DFT results

| formula | symmetry | theory | result |
|---|---|---|---|
| Pb₂ZnWO₆ (lead zinc tungstate) | R3m, rhombohedral | DFT-HSE06 | theoretical bandgap energy 3.74 eV |
| Ta₃AlC₂ | P6₃/mmc, hexagonal | PBEsol with the coupling to phonons | linear specific heat coefficient 1.10 mJ/(mol K²) |